Computed values

Si (Fd-3m), cleavage through a sheet of P on Si sites in the (111) plane, 3.9 P per nm² or 1 per 2 primitive cells of the plane, neutral cell, cut between atomic planes 2.36 Å apart; DFT-r2SCAN (remark: not checked against measurements); change in rigid work of separation per P atom relative to the pure crystal: -1.58 eV; ideal cleavage strength (rigid separation): 17.4 GPa; relative change in maximum cleavage stress compared with the pristine crystal: -21.8 %